Computed values

At the r²SCAN level, an In atom (bonded to 5 O at 1.98 to 2.29 Å) in amorphous In-Ga-Zn oxide (In:Ga:Zn = 2:2:1) (defect-free, quenched sample 7) (remark: such values missed their lab check, which had only other elements; a learned potential made the glass) shows a ¹¹⁵In NMR quadrupolar coupling parameter C_Q of -229 MHz and an asymmetry parameter of the nuclear quadrupole interaction of 0.46.

At the r²SCAN level, Geᵢ in diamond cubic elemental silicon [Fd-3m] (net spin moment: 1 μB for charge +1, 0 μB for charge 0, metastable defect configuration for charge 0) (remark: one charge is never the lowest (negative U)) shows a mass-weighted atomic displacement between the relaxed +1 and 0 charge states of 6.24 amu^½ Å and a maximum displacement of any atom between the q = +1 and q = 0 geometries of 0.71 Å.

At the HSE level, hydrogen interstitial near the heterointerface of an amorphous SiO₂ film on amorphous InGaZnO₄ (within amorphous InGaZnO₄, 5.3 Å off interface 1, attached to 1 O in charge state q = +1, to 1 Ga in charge state q = -1) (remark: one site in one model; shallow levels aren't counted) shows an equilibrium charge state over the entire bandgap of amorphous InGaZnO₄ of 1 e.

At the ωB97X-D3(BJ) level, the activated complex in the gas-phase abstraction reaction of SnCl₂ with atomic hydrogen that yields SnCl and HCl (on the S = 1/2 spin surface) shows a bond-breaking Sn···Cl distance of 2.62 Å, a Mayer bond order of the scissile tin–chlorine bond of 0.59, a bond-forming H···Cl distance of 1.65 Å and a Mayer bond order of the forming H-Cl bond of 0.42.

According to r²SCAN on HSE06 geometries, Si(Hf)-C(O) in monoclinic hafnium dioxide [P2₁/c] (charge +1, spin 1/2, on the O site with 4 Hf at a mean 2.20 Å, about C1 symmetry, nucleus: O with 3 Hf at 2.06 to 2.14 Å, 2.7 Å from the atom with the most spin) (remark: this charge is never the stable one; in a test radical the isotropic part was over 25% off the all-electron value) has an isotropic ¹⁷O hyperfine constant A_iso of -17.4 MHz and an axial component of the ¹⁷O hyperfine tensor, (A∥ − A_iso)/2 of -4.07 MHz.

According to harmonic transition-state theory on r²SCAN+rVV10//rev-vdW-DF2, BH₂Cl(ads) → BHCl(ads) + H(ads) on the Mo(111) surface (remark: the same calculation in rev-vdW-DF2 missed its lab check on barriers; the barrier may be far too high, as the path may not begin at the reactant's lowest pose; a reactant or product has no intact minimum; further bonds break past the saddle) has a log10 of the forward rate constant in s⁻¹ at 200 °C of 9.9, a log10 of the forward rate constant in s⁻¹ at 300 °C of 10.6, a log10 of the forward rate constant in s⁻¹ at 400 °C of 11.0 and a log₁₀ of the surface reaction probability per collision from the gas phase at 300 °C of 0.0.

According to DFT-LDA, Ca and Ti co-doped wurtzite AlN (8.33% and 8.33% of cation sites, respectively) ((0001) thin film under -2% biaxial strain, one quasirandom Al₄₀Ca₄Ti₄N₄₈ supercell) (remark: not checked against measurements) has a piezoelectrically stiffened longitudinal sound velocity along the c axis of 10.12 km/s.

At the CCSD(T)//ωB97X-D3(BJ) level, fragmentation of a free SbBr molecule into the Sb⁻ anion and atomic bromine upon electron capture (remark: not checked against measurements) shows a 0 K thermochemical limit for the reaction of 1.49 eV.

According to LAK on r²SCAN geometries, an In atom (bonded to 5 O; 3.95 Å from the defect) at an O vacancy holding one H (charge -1; as H on metal; the missing O was bonded to 1 In, 1 Ga and 1 Zn; nearest metals Zn at 2.0 Å, In at 2.1 Å, Ga at 2.2 Å, Ga at 2.6 Å and Ga at 2.9 Å) in am-InGaZnO₄ (remark: such values missed their lab check, which had only other elements; a learned potential made the glass; it may ionize in a larger cell; metals trap two of the electrons, and in HSE06 such forms are almost never as stable as charge +1) has a ¹¹⁵In NMR quadrupolar coupling parameter C_Q of -171 MHz.

According to r²SCAN+rVV10, wurtzite AlN with Yb on 16.7% of the cation sites (stress-free, one quasi-random Al40Yb8N48 cell) (remark: this method missed its lab check) has an ordinary component of the high-frequency dielectric tensor, E ⊥ c of 4.63 and an ε∞ (E ∥ c) of 4.80.

At the PBE0-D3(BJ)//ωB97X-D3(BJ) level, gaseous ZrBr⁻ (triplet, anion of: zirconium monobromide) (remark: the singlet is spin-contaminated, so the true gap is probably about twice this) shows a ΔE(triplet → singlet) excluding zero-point energy of 0.28 eV.

At the rev-vdW-DF2 on r²SCAN+rVV10 geometries level, the reaction Si-C + H2O → Si-OH + H-C of one molecule with one Si-C bond in SiBCN glass (H atomic fraction 8%, model stoichiometry Si₂₈B₂₄N₅₄C₈H₁₀) (at one 1.97 Å bond picked for a low product, with the attacked Si bonded to 3 N and 1 C, and the leaving C to 4 Si at angles of 94°, 115° and 116° to the bond) (remark: the same calculation in r2SCAN+rVV10 missed its lab check on reaction energies; the glass is a bond-switching model; other bonds change too; this glass's gap and easiest reactions may be those of defects; the molecule splits at another bond first) shows a reaction energy relative to the gas-phase molecule and the pristine glass (negative = exothermic) of -1.38 eV.

According to harmonic transition-state theory on RPBE//rev-vdW-DF2, the H₂* + Cl* → HCl* + H* step on the Si-terminated (10-12) facet of TaSi₂ has a log10 k_fwd (s⁻¹ per site, unit coverages) at 200 °C of -1.6, a log10 k_fwd (s⁻¹ per site, unit coverages) at 300 °C of 0.3, a log10 k_fwd (s⁻¹ per site, unit coverages) at 400 °C of 1.6 and a lg(k_rev/s⁻¹) at 300 °C, site-normalised, unit coverages of 8.4.

At the HSE06//r²SCAN+rVV10 level, HF-exposed fluorinated α-Al₂O₃(0001) (starting surface 15.3 bridging F/nm², HF uptake 5.8 per nm²) (1.37 nm^2 surface supercell) (remark: a rebuilt layer, which a real surface needn't reach) shows a slab VBM vs. vacuum of -9.82 eV and a conduction band minimum of the slab relative to vacuum of -1.80 eV.

At the RPBE on rescaled rev-vdW-DF2 geometries level, H-substituted CoSi₂(111) (Si-terminated, one Si → H, site depth 4.5 Å) (H sits at the side of the vacancy, whose formation is included) (remark: the same calculation in rev-vdW-DF2 missed its lab check on pure metals; the thin clean slab is slightly more stable with its upper planes slid) shows a substitution energy (H taken from gaseous ½ H2, Si returned to solid Si) of 2.06 eV and a segregation energy E_seg with respect to the same type of site at a depth of 6.1 Å (negative if this site is favoured) of -0.04 eV.

At the PBEsol + defect scattering theory level, off-center N on the V site in vanadium disilicide [P6₂22] (remark: not checked against measurements; only the initial slope, as a whole at.% may add far less; another form has nearly the same energy) shows a direction-averaged residual resistivity per atomic percent in the dilute limit of 64.5 μΩ cm per at.%.

At the GGA-PBEsol level, a random distribution of H on the N sublattice of tantalum mononitride [P-6m2] (defect-to-lattice-site ratio 11.8:100, corresponding to 24% of the nitrogen positions) (remark: many defects may have changed form on relaxing; not fully relaxed) shows a minimum H–H nearest-neighbor distance of 1.84 Å, a smallest separation between any hydrogen atom and its nearest nitrogen neighbour of 2.14 Å, a smallest separation between any hydrogen atom and its nearest tantalum neighbour of 1.86 Å, a minimum N–N nearest-neighbor distance of 2.65 Å, a smallest separation between any nitrogen atom and its nearest tantalum neighbour of 2.00 Å and a minimum Ta–Ta nearest-neighbor distance of 2.43 Å.

According to r²SCAN + Kubo-Greenwood on PBEsol geometries, Si lattice sites left vacant at random in Rh₂Si [Pnma] (6.2 defects per 100 lattice sites, i.e. 19% of the Si sublattice, static lattice, directionally averaged) (remark: not checked against measurements; may be somewhat high, as the method gives the perfect crystal a resistivity too; the perfect host distorts too) has a residual electrical resistivity of 85.9 uOhm cm and a concentration-normalised residual resistivity of the defects of 14 μΩ cm per % of sites.

According to transition-state theory on HSE06-D3(BJ)//r²SCAN+rVV10, (dimethylamino)trimethylsilane adsorbed on NH₂-functionalized α-cristobalite SiO₂(101) (4.9 groups nm⁻²) (simulation cell cross-section 1.63 nm²) (remark: not checked against measurements; the slab has a lower form; the surface is metastable, as it has a lower form) has an activation energy of non-dissociative desorption at 250 °C (Arrhenius) of 0.60 eV, a log10 of the rate constant for non-dissociative desorption in s⁻¹ at 150 °C of 9.9, a log10 of the rate constant for non-dissociative desorption in s⁻¹ at 250 °C of 11.3, a log10 of the rate constant for non-dissociative desorption in s⁻¹ at 350 °C of 12.2 and a log10 of the rate constant for non-dissociative desorption in s⁻¹ at 450 °C of 12.8.

At the rev-vdW-DF2 level, the 2D heterojunction of monolayer SnSe₂ and polar α-In₂Se₃-structured monolayer In₂S₃ (1×1 overlayer on a 1×1 polar substrate strained to fit, tetrahedral side up, substrate P↑ (toward SnSe₂)) (remark: not checked against measurements) shows a valence band edge referenced to the upper vacuum level of -5.717 eV and a CBM energy referenced to the top-surface vacuum level of -5.443 eV.

According to r²SCAN+rVV10, orthorhombic antipolar HfO₂ (space group No. 61, Pbca) containing ytterbium on 6.25% of its cation sites and charge-balancing oxygen vacancies on 1.56% of its O sites (fully relaxed Hf₃₀Yb₂O₆₃ supercell, one special quasi-random structure) has a cell volume per cation of 33.19 Å^3.

At the r²SCAN+rVV10 level, the band of the bend of NH bonded to Al and N (one mode per cell) at the reacting site after the step N2H4(g) → N2H3* + H* (at two bonded surface atoms (bare Al and bare N)) on clean AlN(10-10) (1.2 nm² cell) (remark: not checked against measurements; the product may have lower forms) shows an I_IR per cell (E ⊥ surface) of 1.9 km/mol.

According to RPBE on rescaled rev-vdW-DF2 geometries, P in place of one Si atom 1.6 Å below the Ni/Si-terminated NiSi(010) surface (axes b < a < c) (remark: the same calculation in rev-vdW-DF2 missed its lab check on pure metals) has a substitutional impurity formation energy (μ_P set by gaseous PH₃ minus 3/2 H₂, μ_Si by bulk solid Si) of 0.19 eV and a segregation energy E_seg with respect to the same type of site at a depth of 5.0 Å (negative if this site is favoured) of -0.11 eV.

According to transition-state theory on RPBE with r²SCAN+rVV10's prefactor, an isolated Co adatom at the A-type step (square microfacet) of Al(111) (remark: the same calculation in r2SCAN+rVV10 missed its lab check on barriers; the adatom is metastable, as it's lower once it enters or rearranges the surface; the prefactor is assumed, and may be tenfold off) has a rate constant k(25 °C) per path for descent of the step by the exchange mechanism of 1e+09 s⁻¹, a rate constant k(100 °C) per path for descent of the step by the exchange mechanism of 5.3e+09 s⁻¹, a rate constant k(250 °C) per path for descent of the step by the exchange mechanism of 3.4e+10 s⁻¹ and a rate constant k(400 °C) per path for descent of the step by the exchange mechanism of 9.5e+10 s⁻¹.